Simulation summary

Pt at a substitutional site complexed with the O interstitial in diamond cubic silicon (charge -1, spin 1/2, about Cs symmetry, nucleus: Si with 4 Si at 2.36 to 2.37 Å, 5.92 Å from the atom with the most spin, mean of 2 alike) was studied in HSE06 (remark: sensitive to the k-mesh; rough, as it's sensitive to the k-mesh; the isotropic part lacks core polarization), where its ²⁹Si A-tensor principal component of least magnitude equals -29.5 MHz, its middle principal silicon-29 HFC value by magnitude equals -30.3 MHz and its ²⁹Si A-tensor eigenvalue of greatest magnitude equals -42.2 MHz.
An H atom (neighbours Zn at 1.75 Å (which has 2 O), In at 1.81 Å (4 O); nearest O at 2.74 and 2.81 Å) at an O vacancy holding one H (charge -1; as H on metal; the missing O was bonded to 1 In and 2 Zn; nearest metals Zn at 1.9 Å, In at 2.4 Å, Zn at 2.8 Å, Ga at 3.2 Å and Ga at 3.4 Å) in amorphous InGaZnO$_{4}$ with a low mass density of 5.24 g cm⁻³ was studied in LAK on r2SCAN geometries (remark: such values missed their lab check, which had only other elements; a learned potential made the glass; metals trap two of the electrons, and in HSE06 such forms are almost never as stable as charge +1; the sign means little, as η is near 1), where its NQCC C_Q for ²H equals 0.042 MHz and its η (EFG) equals 0.93.
Within r²SCAN, the (-101) TB in monoclinic ZrO$_{2}$ (remark: not checked against measurements) is found to have a grain boundary energy per unit area of 0.672 J/m2 and a grain boundary excess volume per unit area of 0.06 Å.
Within a collision-limit estimate on ωB97M(2)//PBE0-D3(BJ), the gas-phase reaction [Ca(NMe2)2]2 → 2 Ca(NMe2)2 (remark: not checked against measurements) is found to have a log10 of the upper-bound first-order rate constant (s⁻¹) in the high-pressure limit at 200 °C of -11.4, a log10 of the upper-bound first-order rate constant (s⁻¹) in the high-pressure limit at 300 °C of -6.1 and a log10 of the upper-bound first-order rate constant (s⁻¹) in the high-pressure limit at 400 °C of -2.4.
interstitial H near the interface of Si$_{3}$N$_{4}$ on the polar faces of GaN (a-Si$_{3}$N$_{4}$ on N-face GaN(000-1), interface 2, 2.5 Å into the Si$_{3}$N$_{4}$, q = +1: bonded to 1 N, q = -1: bonded to 1 Si) was studied in r²SCAN (remark: one site in one model; shallow levels aren't counted), where its stable charge state across the GaN band gap equals 1 e.
Within r²SCAN, Zn replacing Si in alpha-quartz silica (spin magnetic moments of 0 and 1 μB in charge states 0 and -1, respectively) (remark: the spin is unsure; a lower electronic state was found; one vibration describes it poorly; from an extrapolated curve; such barriers missed their lab check, and real ones can be far lower) is found to have a classical electron capture barrier at charge 0 from the configuration coordinate diagram of 0.02 eV.
The I2 stacking fault on (0001) in AlN (P63mc) (with 10×10²⁰ free holes per cm³) was studied in PBEsol on r2SCAN geometries (remark: not checked against measurements), where its planar fault energy equals 192 mJ/m².
Al_4 on bare Ge(100)-p(2×2) featuring buckled surface dimers, no passivation (adsorption only, no surface reaction) was studied in HSE06+D3(BJ)//r2SCAN+rVV10 (remark: the same calculation in r2SCAN+rVV10 missed its lab check; an atom lies within the surface), where its energy of the heaped or upright form less the flat-lying form equals 0.79 eV.
HfCl4 adsorbed on a full inhibitor layer of (dimethylamino)trimethylsilane (bound by SiMe3(NMe2) → SiC5H14N* + ½ H2; 2.0 per nm²) on bare Mo(110) surface (cell footprint 1.54 nm², gas pressure set to 10 Pa) was studied in transition-state theory on rev-vdW-DF2//r2SCAN+rVV10 (remark: not checked against measurements; it binds more strongly between the inhibitors; with estimated vibrations), where its log10 of the equilibrium fractional coverage by the intact molecule at 250 °C, ignoring reactions equals -9.9.
an O vacancy near the interface of amorphous ZrO2 on amorphous Al2O3 (1.7 Å into the amorphous ZrO2 from interface 2, at a site bonded to 1 Al + 2 Zr, Fermi level at the VBM of amorphous ZrO2, against O2 molecules) was studied in r²SCAN (remark: one site in one model; a nearby site is lower; a lower state of another sort isn't counted; includes a wider rearrangement of the stack; not converged with the cell's size; a lower structure may be missing; not checked against measurements), where its defect formation energy in charge state +2 equals 0.19 eV.
Within ωB97M-V//ωB97X-D3(BJ), gaseous PdH2 (name: palladium dihydride) (remark: a species has a lower, rearranged form) is found to have a H 1s weight in the hole orbital created by vertical ionization of 58 %, a Pd 4d weight in the hole orbital created by vertical ionization of 38 % and an RMS radius of the orbital vacated by vertical ionization of 1.6 Å.
The (111) intrinsic stacking fault in BN (boron nitride) (F-43m) (p-type, carrier concentration 10×10²⁰ cm⁻³) was studied in HSE06 on r2SCAN geometries (remark: not checked against measurements; the cell has little or no gap), where its planar fault energy equals 203 mJ/m².
a rutile cell of 12 TiO$_{2}$ formula units with 2 Ti replaced with Y and 1 O atom removed (lowest-energy configuration found, relaxed to zero stress, space group P1, ideal rutile axes with a ≤ b, single domain at 0 K and constant strain) was studied in LDA (remark: the same calculation in r2SCAN+rVV10 missed its lab check; the rutile cell can't hold a distortion that may lower it; a very soft mode makes the permittivity uncertain along one axis; functionals disagree on whether it's polar; the soft mode is very sensitive to the pseudopotentials; the cell is polar, so this may be a frozen ferroelectric's response; undoped rutile TiO2 comes out much too soft), where its directionally averaged static relative permittivity ε$_{r}$ equals 55.9, its static relative permittivity along the a axis equals 40.4, its total (electronic + ionic) dielectric constant along b equals 50.3 and its static dielectric constant along c equals 76.9.
Within r²SCAN, polar orthorhombic (Pca21) HfO2 with Mg on 3.12% of the cation sites and compensating vacancies on 1.56% of the O sites ((001) film at +2% biaxial strain, one quasi-random Hf31MgO63 cell) (remark: not checked against measurements) is found to have a lattice constant a of 5.344 Å, a cell parameter b of 5.128 Å and a c-axis length of 5.017 Å.
Cu replacing Hf in ordered Hf$_{0.5}$Zr$_{0.5}$O$_{2}$ (Pc) (polar orthorhombic phase, Hf and Zr in alternate (001) planes, charge -2, spin 1/2, about C1 symmetry, nucleus: Hf with 7 O at 2.04 to 2.30 Å, 3.65 Å from the atom with the most spin) was studied in r2SCAN on HSE06 geometries, where its spin-up minus spin-down electron count in the atom's Voronoi cell equals 0.002 electrons.
the (10-12)[1-210] symmetric tilt grain boundary of hcp Ti was studied in r2SCAN + Landauer transport (remark: this method missed its lab check), where its area-normalized resistance equals 0.898 fΩ m², its R̄ equals 36.8 % and its Landauer conductance per unit cross-sectional area equals 0.4102 ×10¹⁵ S/m².